Computed values

DFT (PBEsol) run on CdHgS2 in Cm, No. 8, Bi on the Cd site (Bi_Cd) (site 2 of 2), 12.5% Bi-doped finished: lattice constant a = 15.46 Å, lattice constant b = 4.181 Å, lattice constant c = 7.213 Å, mean distance from the doped site to its 4 nearest neighbours = 2.709 Å, change in volume per atom = 2.612 %
DFT (PBEsol) run on WSiC2 in P3m1, No. 156 finished: lattice constant a = 3.093 Å, lattice constant c = 11.08 Å
rev-vdW-DF2 run on HfSeTe in P-6m2, No. 187 finished: lattice constant a = 3.747 Å, lattice constant c = 13.47 Å
DFT (PBE) run on In5GaP2As4 in P1, No. 1, Al on the In site (Al_In) (site 1 of 5), sublattice concentration 1/10 finished: lattice constant a = 4.226 Å, lattice constant b = 7.372 Å, lattice constant c = 11.23 Å, mean distance from the doped site to its 4 nearest neighbours = 2.469 Å, change in volume per atom = -2.038 %
DFT (PBE) run on Nb6InSn in Pm-3 finished: lattice constant a = 5.318 Å
rev-vdW-DF2 run on PbSiCSn in Pmm2 finished: lattice constant a = 3.126 Å, lattice constant b = 3.419 Å, lattice constant c = 8.504 Å, density = 6.686 g/cm³, mean distance to the nearest neighbour = 2.217 Å, mean spacing of the layers = 8.504 Å
DFT (PBEsol) run on TiMoN2 in P63/mmc, Fe substituting for Ti, 1 in 8 finished: lattice constant a = 2.822 Å, lattice constant c = 11.05 Å, mean distance from the doped site to its 6 nearest neighbours = 2.131 Å, change in volume per atom = -1.103 %
DFT (PBE) run on tetragonal hafnium oxide finished: lattice constant a = 3.604 Å, lattice constant c = 5.264 Å
rev-vdW-DF2 run on BiSb3Se6 in Cm, Si substituting for Sb (site 1 of 3), 1 in 9 finished: lattice constant a = 7.012 Å, lattice constant b = 4.059 Å, lattice constant c = 19.20 Å, mean distance from the doped site to its 6 nearest neighbours = 2.736 Å, change in volume per atom = -1.566 %
rev-vdW-DF2 run on boron arsenide in P63/mmc, No. 194 finished: lattice constant a = 3.389 Å, density = 3.892 g/cm³, mean distance to the nearest neighbour = 1.956 Å, mean spacing of the layers = 3.679 Å; vs observed: BAs (F-43m): density = 5.22 g/cm³
DFT (PBE) run on RhCoAl2 in P4/mmm, No. 123, Zn on the Co site (Zn_Co), 25% Zn-doped finished: lattice constant a = 2.978 Å, lattice constant c = 5.866 Å, mean distance from the doped site to its 8 nearest neighbours = 2.615 Å, change in volume per atom = 3.284 %
DFT (r2SCAN) run on InGaAl2N4 in Pm, No. 6 finished: lattice constant a = 5.259 Å, lattice constant b = 3.220 Å, lattice constant c = 5.615 Å